Q: What does r2SCAN give for Ge₂SnSiO₈ (Imm2, #44)?
A: The CBM effective mass is 0.28 m_e.

Task: estimate the SG4 result for Bi₂Sr₅OSe (P4/mmm, #123).
Answer: CBM effective mass 0.16 m_e

Q: What does r2SCAN give for BiGa₂Ir₄Nb₄Sb (I-4, #82) (under +2.25% shear between [110] and [001]) (remark: doubtful)?
A: The CBM effective mass is 0.28 m_e.

Task: estimate the mBJ result for Pb2ScNbO6 (C2/m).
Answer: CBM effective mass 0.96 m_e

Task: estimate the HSE06+D3 result for the bismuth indium sulfide BiInS₃ (R3m, #160) (in the unit cell of BiInSe₃).
Answer: CBM effective mass 0.27 m_e

Q: What does optB88-vdW give for CsKPH5 (Cm) (remark: doubtful)?
A: The CBM effective mass is 0.85 m_e.

Task: estimate the HSE06 result for ScInGe₂O₇ (C2, #5) (in the unit cell of YScGe₂O₇).
Answer: CBM effective mass 0.38 m_e

Q: What does LDA give for ordered Sc₀.₂Al₀.₈N (Immm, #71)?
A: The CBM effective mass is 0.50 m_e.

Q: What does r2SCAN give for the calcium tin telluride Ca₄SnTe₅ (I4/mmm, #139) (external pressure of 3 GPa)?
A: The CBM effective mass is 0.14 m_e.

Q: What does r²SCAN+D3(BJ) give for the lead zinc selenide PbZn₅Se₆ (P3m1, #156) (in the unit cell of PbZn₅S₆)?
A: The CBM effective mass is 0.69 m_e.

Task: estimate the r2SCAN result for α-silver gallium oxide (R-3m, #166) (under uniaxial strain of +0.8% in the [0001] direction).
Answer: CBM effective mass 0.34 m_e

Task: estimate the r2SCAN result for AlB₂N₂P (P3m1, #156) (remark: doubtful).
Answer: CBM effective mass 0.64 m_e

Q: What does HSE06 give for Ca2Ta2O7 (Fd-3m) (+0.8% uniaxial strain along [111])?
A: The CBM effective mass is 0.70 m_e.

Task: estimate the r2SCAN result for InNbO4 (P2/c) (remark: doubtful).
Answer: CBM effective mass 1.16 m_e

Q: What does WC give for B₂PAs (R3m, #160) (biaxially strained by -1.2% in the (10-10) plane)?
A: The CBM effective mass is 0.30 m_e.

Q: What does r2SCAN give for CaGdPTe (R3m)?
A: The CBM effective mass is 0.33 m_e.

Task: estimate the LDA result for silicon tetrabromide (SiBr₄) (I-43m, #217) (external pressure of 2 GPa).
Answer: CBM effective mass 0.99 m_e

Task: estimate the r2SCAN result for BiScSrBaO₆ (R3, #146).
Answer: CBM effective mass 0.59 m_e

Task: estimate the r2SCAN result for Pb₄GeSe₃Te₂ (R-3m, #166).
Answer: CBM effective mass 0.17 m_e

Experiment gives unstrained InGaZnO4 (amorphous) an electron mass of 0.34 m_e.
Task: estimate the PBEsol result for IGZO (InGaZnO₄) (R3m, #160) (+1.5% biaxial strain parallel to (10-10), zero out-of-plane strain).
Answer: CBM effective mass 0.17 m_e

Q: What does PBEsol+D3 give for Rb2GeClBr5 (I4mm)?
A: The CBM effective mass is 0.43 m_e.

Q: What does r2SCAN give for the copper scandium aluminum selenide Cu₂ScAlSe₄ (Aem2, #39)?
A: The CBM effective mass is 0.42 m_e.

Q: What does r²SCAN+D3(BJ) give for PN₂Cl₅ (P1, #1) (remark: doubtful)?
A: The CBM effective mass is 3.73 m_e.

Q: What does HSE06+D3(BJ) give for Sn2H7N3O2 (P-1)?
A: The CBM effective mass is 1.08 m_e.